DFT results

## CaF2 (Fm-3m)
PBEsol results
electron band mass: 0.55 m_0

## lithium zinc fluoride LiZnF₃ (Pm3̄m)
PBE results
electron band mass: 0.51 m_0

## Ruddlesden-Popper Ba2SnO4 (I4/mmm)
PBEsol results
electron band mass: 0.38 m_0

## BN (F-43m), +2% biaxial strain in the (001) plane, other dimensions held
RPBE results
electron band mass: 0.40 m_0